## Pca2_1 ZrO2 (100) slab in vacuum (6 cation layers), polar along c, each face carrying 1 H2O per 26 Å² surface cell
r2SCAN on r2SCAN+rVV10 geometries results
remark: the same calculation in r2SCAN+rVV10 missed its lab check
specific surface energy (mean of both faces, relative to the crystal and free H2O at 0 K): 0.38 J/m²
E_ads per H2O on the clean slab (negative if exothermic): -1.810 eV

## Pca2_1 HfO2 (001) slab in vacuum (2 cation layers), polar c axis, OH⁻ groups added to the positive face and H⁺ ions to the negative face, 1 of each per 26 Å² surface cell
HSE06 on r2SCAN+rVV10 geometries results
remark: not checked against measurements
specific surface energy (mean of both faces, relative to the crystal and free H2O at 0 K): 1.14 J/m²
energy with respect to the bulk monoclinic (P21/c) phase and isolated H2O at 0 K: 1007.0 meV per cation
relative energy of the parent bulk polymorph, referenced to bulk monoclinic P21/c: 72.4 meV per cation

## free-standing (010) slab of monoclinic (P21/c) Hf0.5Zr0.5O2 with 6 cation layers, alternate-plane Hf/Zr ordering, N-for-O substitution at 1 × (2 for 3) per 27 Å² of each face
HSE06 on r2SCAN+rVV10 geometries results
remark: not checked against measurements
specific surface energy (mean of both faces, relative to the crystal and free NH3 and H2O at 0 K): 4.70 J/m²
relative energy ΔE with the bulk m-phase (P21/c) and isolated NH3 and H2O at 0 K as reference states: 1298.2 meV per cation
reaction energy per 3 O replaced by 2 N in the bare film, consuming NH3 and releasing H2O (negative if favorable): 5.543 eV
absolute electrostatic potential energy difference between the vacuum regions on either side of the slab: 2.27 eV
ionisation energy change ΔIE from the bare film (bulk band-edge reference, two-face average): -1.09 eV